Computed values

Cd substituting for Zn in SrPt2ZnIn (I-4m2) (1 in 5) was studied in vdW-DF3-opt1 (remark: doubtful: it includes the strain energy of another functional's geometry), where its substitution energy equals 0.18 eV.